* monoclinic B1 Ga1 H5 N1 O9 P2 [P21/c, No. 14]: r²SCAN electrons per atom (filled shells, Ga 4p) 0.8, band centre from the valence band top (filled shells, Ga 4p) -5.02 eV, electrons per atom (filled shells, B 2p) 1.1, band centre from the valence band top (filled shells, B 2p) -6.52 eV, electrons per atom (filled shells, P 3p) 1.1, band centre from the valence band top (filled shells, P 3p) -5.21 eV